Computed values

compound; symmetry; system; functional; electron affinity [eV]
monoclinic Rb₄Au₂O(010) surface; C2/m; t_film = 4.3 Å; r²SCAN; 0.8